First-principles data

When rock-salt BaO in Fm-3m is calculated with r²SCAN0, the electronic permittivity is 3.52, the lowest optical vibration at Γ is 119 cm⁻¹ and the highest vibration at Γ, with the longitudinal shift is 422 cm⁻¹. When BaO (Fm-3m) is measured, the electronic permittivity is 4 (298 K).
When C3 Cd1 Ti4 in No. 194 is calculated with G0W0 from r²SCAN, the lifetime of electrons at 2 eV by G0W0 is 6.2 fs, the inelastic mean free path of electrons at 2 eV by G0W0 is 1.6 nm, the inelastic mean free path of electrons at 5 eV by G0W0 is 0.5 nm, the lifetime of holes at 2 eV by G0W0 is 8.9 fs and the inelastic mean free path of holes at 2 eV by G0W0 is 3.02 nm.
When PbCl2-type BaBrCl in Pnma is calculated with PBEsol, with the gap widened to HSE06's, the electronic permittivity with the gap widened to HSE06's is 3.1 and the static permittivity with the gap widened to HSE06's is 13.6.
When Sr2GeO4 (strontium orthogermanate) in No. 14 is calculated with hybrid DFT (HSE06), the calculated least direct gap is 5.48 eV, the calculated band gap with spin-orbit coupling is 5.48 eV, the density is 4.94 g/cm³ and the energy above competing phases is -43 meV/atom.
When Ga3 O6 Si1 in No. 148 is calculated with DFT (r2SCAN), the density is 5.50 g/cm³, the energy above competing phases is 332 meV/atom, the cohesive energy is 5.00 eV/atom and the states at Fermi level is 0.14 per eV per atom.
We ran r²SCAN+rVV10 on a (211) slab of Al1 Bi1 Cl4 Te1 in No. 82 and found that its surface energy is 0.22 J/m².
When a (110) slab of Co9 Si2 Y1 in No. 141 is calculated with DFT (r2SCAN), the work function is 4.08 eV.
We ran DFT (r2SCAN) on a (01-11) slab of N1 Zr4 in No. 164 and found that its surface energy is 1.76 J/m².
We ran DFT (r2SCAN) on Ni7Ir3 in C2/m and found that its volume is 11.8 Å³ per atom.
We ran DFT (r2SCAN) on In3 Ir2 in No. 164 and found that its spin polarisation of the current, negative for the minority spin is 0.00 %, its lowest plasma frequency of any direction is 4.14 eV, its highest plasma frequency of any direction is 5.90 eV, its resistivity times mean free path is 10.8 10⁻¹⁶ Ω m², its resistivity times mean free path, along the best axis is 9.1 10⁻¹⁶ Ω m² and its resistivity times mean free path, along the worst axis is 17.5 10⁻¹⁶ Ω m².
We ran DFT (r2SCAN) on Fe6 Ga6 Tb1 in No. 71 and found that its shear modulus is 72 GPa and its Young's modulus is 181 GPa.
When ordered Cd0.8Zn0.2Te in No. 82 is calculated with DD-RSH-CAM with spin-orbit coupling, the calculated band gap is 1.80 eV. In experiments on Cd0.8Zn0.2Te (alloy, F-43m), the optical gap is 1.57 eV (300 K, transmission cut-on energy, optical transmission).